Computed values

DFT-r2SCAN run on orthorhombic CaBa₃SbTe₂Cl (space group Immm) (remark: doubtful: the cell and its end members may not have kept one structure) finished: mixing enthalpy with respect to I4/mmm Ba₄SbTe₂Cl and I4/mmm Ca₄SbTe₂Cl = 41.76 meV/atom